Compound; Symmetry; Functional; Remark; Result; measured
LaOS; #12; an independent-particle absorption spectrum (r²SCAN, shifted to G0W0's gap); on G0W0's gap; "Abbe number 28.9; limiting solar efficiency of a film 500 nm thick 0.0 %; absorption coefficient at 315 nm 0.00 per μm; birefringence at 315 nm 0.310; refractive index at 315 nm 2.45"; -
RbLa2CuTeSe3; Cmcm; HSE06 hybrid DFT; -; calculated band gap 1.99 eV; -
K2CuAs; Cmcm; r2SCAN meta-GGA; -; formation energy -0.46 eV/atom; -
GaTeCl; #36; r²SCAN+rVV10; -; "density 4.48 g/cm³; cohesive energy 3.16 eV/atom"; GaTeCl (phase not stated): density 4.17 g/cm³